Relaxed structures from a DFT study of a regular O atom near the interface of SiO2 on 4H-SiC(1-100)

They can include metastable forms and reference structures, such as a clean host or a free molecule. Learned potentials proposed many of the starting structures, and made any amorphous part.

A reaction's end (C80H5O69Si112, charge +1), relaxed in HSE06:
266
Lattice="12.3112 0 0 0 10.0772 0 -0.1149 0.7693 25.09" pbc="T T T"
Si 7.622 5.17 0.194
Si 4.525 5.283 0.182
C 7.764 7.075 0.205
C 4.604 7.195 0.167
H 3.032 10.028 0.185
Si 1.478 5.292 0.321
C 1.488 7.182 0.251
Si 10.745 5.146 0.365
C 10.74 7.038 0.38
Si 6.092 2.695 1.147
Si 3.025 2.787 1.127
C 9.148 4.543 1.141
C 6.072 4.58 1.061
Si 3.054 7.763 1.137
Si 6.164 7.774 1.058
Si 12.292 2.649 1.165
Si 9.18 2.698 1.237
C 12.298 4.535 1.183
C 3.032 4.679 1.193
Si 9.211 7.759 1.207
Si 12.279 7.76 1.192
C 3.04 9.631 1.208
C 12.232 9.638 1.207
C 6.164 9.657 1.173
C 9.188 9.655 1.195
Si 1.496 0.196 2.046
Si 4.589 0.205 2.027
C 1.526 2.088 2.037
C 4.546 2.104 2.012
Si 7.66 0.192 2.097
Si 10.72 0.187 2.101
C 7.627 2.088 2.077
C 10.74 2.081 2.08
Si 6.104 5.22 2.875
Si 9.174 5.214 2.919
Si 12.278 5.202 2.95
C 3.049 7.14 2.927
C 6.144 7.119 2.86
Si 3.04 5.254 2.95
C 9.202 7.11 2.958
C 12.281 7.102 2.952
Si 1.508 2.709 3.814
Si 4.563 2.712 3.797
Si 7.642 2.709 3.83
Si 10.737 2.706 3.833
C 1.506 4.598 3.846
C 4.579 4.603 3.809
C 7.636 4.597 3.805
C 10.722 4.593 3.82
Si 1.508 7.749 3.824
Si 7.657 7.738 3.812
Si 10.742 7.734 3.837
Si 4.598 7.755 3.782
C 1.494 9.637 3.828
C 4.589 9.643 3.811
C 7.661 9.626 3.855
C 10.731 9.623 3.86
Si 3.041 0.186 4.697
Si 6.116 0.189 4.707
Si 9.197 0.184 4.73
Si 12.275 0.187 4.719
C 3.036 2.082 4.703
C 6.101 2.083 4.695
C 9.193 2.081 4.714
C 12.277 2.084 4.712
Si 1.497 5.231 5.611
Si 4.578 5.231 5.578
Si 7.645 5.23 5.579
Si 10.726 5.229 5.589
C 1.503 7.124 5.612
C 4.589 7.126 5.574
C 7.657 7.121 5.593
C 10.738 7.119 5.613
Si 3.032 2.708 6.465
Si 6.106 2.707 6.455
Si 9.192 2.711 6.474
Si 12.269 2.713 6.473
C 3.041 4.599 6.494
C 6.106 4.594 6.464
C 9.191 4.599 6.476
C 12.257 4.6 6.496
Si 3.05 7.745 6.477
Si 6.122 7.748 6.469
Si 9.197 7.748 6.482
Si 12.272 7.746 6.495
C 3.036 9.633 6.481
C 6.12 9.635 6.483
C 9.204 9.635 6.504
C 12.273 9.635 6.499
C 4.568 2.078 7.336
C 7.651 2.082 7.341
C 1.486 2.083 7.362
C 10.738 2.091 7.381
Si 1.498 10.264 7.369
Si 4.577 10.26 7.35
Si 7.661 10.266 7.362
Si 10.742 10.268 7.385
Si 6.105 5.227 8.224
Si 9.186 5.238 8.243
C 6.131 7.119 8.244
Si 3.043 5.228 8.27
Si 12.248 5.235 8.267
C 3.051 7.121 8.27
C 9.2 7.128 8.265
C 12.263 7.125 8.287
Si 1.488 2.71 9.114
Si 4.57 2.704 9.084
Si 7.641 2.712 9.094
Si 10.707 2.728 9.138
C 1.474 4.593 9.143
C 7.64 4.599 9.087
Si 1.504 7.746 9.145
Si 4.611 7.731 9.14
Si 7.663 7.752 9.142
C 4.584 9.617 9.121
C 7.673 9.636 9.138
C 4.59 4.592 9.165
C 10.706 4.615 9.199
Si 10.72 7.759 9.17
C 1.491 9.636 9.158
C 10.751 9.648 9.174
C 6.097 2.067 9.938
C 3.02 2.045 9.953
C 9.175 2.084 9.998
Si 3.051 10.222 10.01
Si 6.12 10.261 9.981
Si 9.205 10.275 10.034
C -0.034 2.102 10.083
Si -0.029 10.26 10.084
Si 7.626 5.243 10.827
Si 1.479 5.244 10.896
C 1.512 7.128 10.927
C 4.661 7.101 10.93
C 7.674 7.138 10.928
Si 4.638 5.211 10.968
Si 10.667 5.297 10.985
C 10.701 7.173 10.988
Si 3.033 2.703 11.653
Si 6.07 2.678 11.675
Si 12.031 2.88 11.73
C 3.01 4.577 11.739
C 6.141 9.672 11.747
Si 9.152 2.695 11.753
C 6.196 4.547 11.839
C 9.096 4.575 11.773
Si 3.113 7.676 11.772
Si -0.033 7.761 11.806
Si 6.172 7.799 11.829
C 3.093 9.548 11.786
C 9.223 9.705 11.83
C 12.232 4.681 11.899
Si 9.159 7.83 11.868
C -0.006 9.64 11.892
C 4.543 2.091 12.572
C 7.587 2.118 12.616
Si 4.608 10.272 12.641
C 10.693 2.095 12.69
Si 1.612 10.108 12.736
Si 7.644 10.33 12.656
Si 10.759 10.282 12.792
C 1.776 1.928 12.907
H 0.704 2.226 13.067
O 8.677 4.943 13.127
O 3.248 6.904 13.229
O 12.244 7.088 13.302
Si 2.981 5.312 13.441
Si 7.134 4.444 13.508
O 6.386 7.504 13.456
O 8.967 7.578 13.496
Si 0.061 5.5 13.623
H 10.633 2.536 13.693
O 7.304 2.829 13.846
O 2.347 2.314 14.133
O 1.542 5.149 14.145
H 4.633 9.841 14.053
Si 3.949 2.766 14.168
O 1.756 9.506 14.213
O 7.606 9.736 14.171
O 4.017 4.404 14.299
Si 7.653 8.11 14.334
O 10.858 9.848 14.365
O 6.571 5.071 14.843
O 11.387 5.094 14.824
O 4.522 2.148 15.509
Si 1.782 8.904 15.708
O 2.802 7.641 15.816
O 7.656 7.845 15.922
Si 11.204 9.413 15.906
O 0.236 8.496 15.996
Si 11.414 4.686 16.4
Si 6.183 5.15 16.412
O 11.075 3.106 16.461
O 5.151 6.394 16.518
O 9.951 8.7 16.592
O 2.334 10.063 16.708
O 11.55 0.626 16.784
Si 4.028 7.475 16.887
Si 4.332 2.83 16.971
O 3.032 3.782 17.078
O 5.575 3.828 17.125
O 0.565 4.902 17.091
O 7.603 5.246 17.106
O 4.651 8.983 17.097
O 10.27 5.478 17.194
Si 8.508 8.366 17.243
Si 11.738 2.033 17.479
O 0.98 2.401 17.715
Si 3.623 10.116 17.708
Si 1.613 3.888 17.829
O 4.239 1.523 17.92
Si 8.874 5.538 18.012
O 7.784 9.642 17.979
O 3.306 7.064 18.275
O 8.681 7.141 18.324
O 11.063 2.137 18.928
O 8.877 4.377 19.153
O 3.188 9.581 19.169
O 1.865 4.31 19.363
Si 8.028 10.213 19.517
Si 3.353 8.018 19.587
O 9.598 9.794 19.637
O 7.902 1.796 19.791
O 4.831 7.809 20.181
Si 8.566 3.261 20.322
O 11.709 8.175 20.361
Si 11.298 2.173 20.531
O 2.097 7.637 20.491
O 7.026 9.331 20.491
Si 10.682 9.385 20.76
Si 1.237 4.342 20.856
O 0.221 3.094 20.996
O 0.425 5.743 21.023
O 11.537 0.658 21.056
O 9.924 2.815 21.084
Si 0.624 7.352 21.076
Si 6.125 8.089 21.097
O 6.94 6.693 21.262
O 7.792 4.192 21.44
O 2.448 4.154 21.948
O 9.692 8.976 21.96
Si 7.803 5.654 22.174
O 9.242 6.431 22.369
O 0.626 7.883 22.589
O 5.502 8.363 22.557
Si 9.381 7.895 23.083
O 2.932 8.972 23.136
Si 2.743 4.512 23.498
Si 4.469 8.94 23.63
O 7.314 5.471 23.723
Si 1.401 8.789 23.656
O 0.755 10.296 23.7
O 4.088 5.424 23.767
O 4.954 10.504 23.761
O 7.639 0.903 23.88
O 10.485 0.871 23.913
O 1.455 5.418 23.916
O 8.009 8.243 23.927
H 10.681 5.498 24.045
O 10.65 8.119 24.069
Si 11.975 1.034 24.577
Si 6.165 1.123 24.569
Si 9.062 1.209 24.618
O 2.857 3.268 24.574
O -0.097 2.65 24.781
O 5.954 2.73 24.762
O 9.073 2.828 24.83
